Formula & Space group & System & Functional & Remark & Result \\
\hline
SnGeSi4 & P-3m1 & neutral Si vacancy (site 3 of 4), 36-atom cell, from the pure elements & HSE06 & doubtful: it includes the strain energy of another functional's geometry & E_form 3.7 eV \\
(001) β-BiCsS2 surface & - & 10.8 Å thin film & PBEsol+D3(BJ) & - & CBM depth below vacuum 2.5 eV \\
K2HgSnSe4 & I-42m & neutral Hg vacancy, 32-atom cell, from the pure elements & HSE06 & doubtful: it includes the strain energy of another functional's geometry & E_form 2.9 eV \\
AlCu2Ag & P4mm, #99 & neutral point defect V_Ag, 32 atoms/cell & MS-PBEl & - & density of electronic states g(E) within roughly 0.4 eV on either side of the Fermi level 0.281 states/eV per atom \\
TaSi2 & P3_212, #153 & point defect Sb_Ta, 1 in every 9 substituted & PET-OMAD-S (machine-learned potential) & - & substitution energy 5.3 eV \\
Al2InTi9 & P4/mmm, #123 & neutral point defect V_Ti (site 2 of 4), 24 atoms/cell & r²SCAN & - & density of electronic states g(E) within roughly 0.4 eV on either side of the Fermi level 1.181 states/eV per atom \\
HfSnSSe3 & Pm & sheet, 2 layers & HSE06+D3(BJ) & - & CBM depth below vacuum 6.1 eV \\
TaPt2Se3Te3 & Cm & - & PBEsol & - & volume 24 Å3/atom \\